Task: estimate the rev-vdW-DF2 result for a substitutional fluorine impurity on a host site 4.6 Å below the stepped (211) face of iridium.
Answer: height h of F above the top atoms of the bare surface -4.05 Å, deviation of the fluorine atom from the regular lattice position 0.54 Å, distance between F and the closest Ir atom 2.28 Å, F Bader charge -0.63 e and largest shift in a host atom's position 0.07 Å

Task: estimate the rev-vdW-DF2 result for the transition state for diffusion of F into the Si-terminated C54-TiSi2(111) surface (axes a < b < c, 1.5 F atoms/nm², between its most stable site on the surface and that up to 2.15 Å deep) (remark: the clean surface is partly reconstructed).
Answer: height h of F above the top atoms of the bare surface -1.66 Å, distance between F and the closest Ti atom 1.97 Å, distance between F and the closest Si atom 2.01 Å and F Bader charge -0.90 e

Q: What does rev-vdW-DF2 give for substitutional F at a site 0.7 Å below the Ru(10-10) surface (relaxed F position: off-site) (remark: metastable, as the impurity lies lower away from the site)?
A: The height h of F above the top atoms of the bare surface is 0.95 Å, the deviation of the fluorine atom from the regular lattice position is 2.13 Å, the distance between F and the closest Ru atom is 2.18 Å, the F Bader charge is -0.67 e and the largest shift in a host atom's position is 0.06 Å.

Task: estimate the rev-vdW-DF2 result for F in place of one N atom 4.8 Å below the N-terminated ε-TaN(10-11) surface.
Answer: height h of F above the top atoms of the bare surface -4.78 Å, deviation of the fluorine atom from the regular lattice position 0.06 Å, distance between F and the closest Ta atom 2.11 Å, F Bader charge -0.85 e and largest shift in a host atom's position 0.14 Å